With PBE+D3(BJ), we obtain for the Sn_Sb defect in ordered GaP0.5Sb0.5 [P3m1] (1 of 9 replaced) a density of states within about 0.4 eV of the Fermi level of 0.096 states/eV per atom.
With r²SCAN, we obtain for the C_N[0] defect in HfZrCN [P3m1] (36-atom supercell) a density of states within about 0.4 eV of the Fermi level of 0.287 states/eV per atom.
With r2SCAN+SOC, we obtain for Ta5Si3 [Fmmm] a density of states within about 0.4 eV of the Fermi level of 0.321 states/eV per atom.
Calculations on FeIrAl2 [Fm-3m] with PBE (remark: doubtful) yield a density of states within about 0.4 eV of the Fermi level of 0.613 states/eV per atom and a spin polarisation near the Fermi level of -31.62 %.
With PBE+D3(BJ), we obtain for Hf3S2Se3Te [P3m1] (remark: doubtful) a density of states within about 0.4 eV of the Fermi level of 0.147 states/eV per atom.
Calculations on a nanosheet of Nb3S3Te2Se with r²SCAN (remark: doubtful: the average over energy may be far from the value at the Fermi level itself, and can even change the other way) yield a density of states within about 0.4 eV of the Fermi level of 0.711 states/eV per atom.
With PBEsol, we obtain for Ba3Pd6P3SbAs2 [Cm] a density of states within about 0.4 eV of the Fermi level of 0.410 states/eV per atom and an energy of mixing from BaPd2PAs and BaPd2PSb in the P4mm structure of 5.826 meV/atom.
Calculations on the O_C defect (site 1 of 3) in HfTa4C5 [R-3m] (1 of 20 replaced) with r2SCAN+SOC yield a density of states within about 0.4 eV of the Fermi level of 0.271 states/eV per atom.
Calculations on Mo2CoPtSi8 [P2/m] with PBE yield a density of states within about 0.4 eV of the Fermi level of 0.379 states/eV per atom.
With PBE, we obtain for Mg4AlSb [R-3m] (remark: doubtful) a density of states within about 0.4 eV of the Fermi level of 0.212 states/eV per atom.
Calculations on orthorhombic Ta2NiSe5 with rev-vdW-DF2 yield a density of states within about 0.4 eV of the Fermi level of 0.264 states/eV per atom.
Calculations on the Sb_Si defect (next to 6 Ni and 3 Pd) in PdNiSi [P31m] (1 of 9 replaced) with rev-vdW-DF2 yield a density of states within about 0.4 eV of the Fermi level of 0.242 states/eV per atom.
Calculations on Ge2Si4C [Cm] with GFN1-xTB (tight binding) yield a density of states within about 0.4 eV of the Fermi level of 0.102 states/eV per atom.
With PBEsol, we obtain for the Bi_Nb defect in WC-type NbN (1 of 18 replaced) (remark: doubtful: the average over energy may be far from the value at the Fermi level itself, and can even change the other way) a density of states within about 0.4 eV of the Fermi level of 0.143 states/eV per atom.
With PBE, we obtain for Ir2Si3 [P-3m1] a density of states within about 0.4 eV of the Fermi level of 0.242 states/eV per atom.
With r²SCAN, we obtain for LiLaCdP2 [Pmmm] a density of states within about 0.4 eV of the Fermi level of 0.266 states/eV per atom.